## RuCpEt(CO)2 adsorbed on bare Ru(0001), molecularly adsorbed at 0.99 per nm²
r2SCAN+rVV10 results
remark: this method missed its lab check; at best metastable, as a reacted form is lower in r2SCAN+rVV10
adsorption energy (negative if bound): -3.24 eV

## m-HfO$_{2}$, vanadium substitutional on Hf, total spin moment of 1 μB in the +2 charge state and 0 μB in the +1 charge state
hybrid DFT (HSE06) results
remark: the same atoms are lower as another defect; the host itself traps this carrier about as well
transition level above valence band (+2/+1): 0.32 eV
transition level below conduction band (+2/+1): 5.40 eV

## gas-phase dissociative ionization e⁻ + GeCl2(NMe3) → GeCl2⁺ + NMe3 + 2 e⁻
B2GP-PLYP-D3(BJ)//ωB97X-D3(BJ) results
remark: not checked against measurements
thermochemical threshold energy at 0 K: 11.32 eV

## elementary step Mo(NH$_{3}$)F$_{5}$* → Mo(NH$_{3}$)F$_{4}$* + F* on β-Mo$_{2}$N(001) (Mo/N termination)
RPBE//rev-vdW-DF2 results
remark: this method puts whole depositions too far uphill
reaction energy (each species adsorbed separately): -2.00 eV

## InGaZnO$_{4}$ (space group R3m) doped with 3.1×10²¹ cm⁻³ Tl on 25% of the Ga sites, ordered uncharged dopants in a crystal with separate gallium and zinc layers, r2SCAN-optimized lattice of the undoped material, spin-orbit effects ignored
HSE06 on r2SCAN geometries results
remark: not checked against measurements
band velocity relative to the undoped band's (corrected for the array's band folding, conduction band, at the level that one electron per dopant would reach): 0.90
spectral weight kept by the unfolded band (conduction band, at the level that one electron per dopant would reach): 74 %
share of the band on Tl (conduction band, at the level that one electron per dopant would reach): 25 %
share of the band on the replaced atom before doping (conduction band, at the level that one electron per dopant would reach): 4.3 %

## Hf-site-substituted SrHfO$_{3}$ in the perovskite structure (1 Si per 8 f.u.), fully optimized at 0 GPa, space group R$\bar{3}$, pseudocubic axes chosen so that a ≤ b ≤ c
DFT (LDA) results
remark: not checked against measurements
lattice constant a: 3.988 Å
lattice constant b: 3.988 Å
lattice constant c: 3.988 Å
volume per formula unit: 63.42 Å³
mean bond angle at the anions that join octahedra: 160.2 degrees
largest deviation of a cell angle from 90°: 0.1 degrees

## gaseous Hf(NH2)2, name: diamidohafnium
binary-encounter-Bethe (BEB) theory on Hartree-Fock orbitals with an ωB97M-V threshold results
remark: not checked against measurements; Hartree-Fock's electronic state may differ from DFT's; the spin-orbit correction may lower a closed shell slightly too much
total electron-impact ionization cross section at 50 eV: 10.6 Å²
total electron-impact ionization cross section at 70 eV: 10.7 Å²
total electron-impact ionization cross section at 100 eV: 10.1 Å²
total electron-impact ionization cross section at 200 eV: 7.85 Å²
total electron-impact ionization cross section at 500 eV: 4.56 Å²
total electron-impact ionization cross section at 1000 eV: 2.75 Å²

## gaseous Hf(MeCp)(NMe2)3, name: tris(dimethylamido)(methylcyclopentadienyl)hafnium
PBE0-D3(BJ)//ωB97X-D3(BJ) results
remark: not checked against measurements
vertical ionization energy: 6.77 eV
adiabatic ionization energy: 6.50 eV

## amorphous SiCN:H with a hydrogen content of 39 at.% (simulation cell Si$_{36}$N$_{22}$C$_{28}$H$_{54}$), reaction Si-C + HCl → Si-Cl + H-C of one molecule with one Si-C bond, at a single typical bond 1.85 Å long, where the attacked Si has 1 Si–H, 1 Si–N and 2 Si–C bonds and the leaving C has 1 C–H and 3 C–Si bonds, the reacting one at 106°, 110° and 116° to the others
r2SCAN+rVV10 results
remark: this method missed its lab check on reaction energies; the glass is a bond-switching model
reaction energy (from the free gas and the empty glass, negative if favourable): 0.88 eV

## InGaZnO$_{4}$ in the amorphous phase, Ga atom (bonded to 4 O; 3.08 Å from the defect) at interstitial H (charge -1; as a hydroxyl; nearest metals In at 2.5 Å, In at 2.5 Å, In at 2.6 Å, Zn at 2.9 Å and Ga at 3.1 Å)
HSE06 on r2SCAN geometries results
remark: such values missed their lab check; a learned potential made the glass; metals trap two of the electrons, and in HSE06 such forms are almost never as stable as charge +1; includes a lasting rearrangement of the glass
quadrupole coupling C_Q of ⁷¹Ga: 13.3 MHz

## β-Si$_{3}$N$_{4}$(0001) with 6.0 surface NH$_{2}$ and 6.0 surface NH species per square nanometre, reaction N-SiH(NMe2)2* + N2H4 → N-SiH(NMe2)(NHNH2)* + HNMe2 (co-reactant's ligand exchange; following N-H* + SiH(NMe2)3 → N-SiH(NMe2)2* + HNMe2; the grafted Si is bonded to one NH of the surface), 1.50 nm² slab cell
transition-state theory on ωB97M-V//r2SCAN+rVV10 with a CCSD(T) cluster correction results
remark: r2SCAN+rVV10 missed its lab check on barriers; a higher saddle may lie on the way
log10 of the rate of crossing the barrier in s⁻¹ (from the gas at 1 Torr, per free site, 100 °C): -15.4
log10 of the rate of crossing the barrier in s⁻¹ (from the gas at 1 Torr, per free site, 200 °C): -11.9
log10 of the rate of crossing the barrier in s⁻¹ (from the gas at 1 Torr, per free site, 300 °C): -9.6
log10 of the rate of crossing the barrier in s⁻¹ (from the gas at 1 Torr, per free site, 400 °C): -8.0
log10 of the rate constant of crossing the barrier in s⁻¹ (from the adsorbed state, 100 °C): -10.5
log10 of the rate constant of crossing the barrier in s⁻¹ (from the adsorbed state, 200 °C): -5.7

## reaction Ir(C2H4)2(Cp)* + H* → Ir(C2H4)2* + CpH* on Al/Ir-terminated IrAl(110)
r2SCAN+rVV10//rev-vdW-DF2 results
remark: this method puts whole depositions too far uphill
reaction energy (each species adsorbed separately): -2.41 eV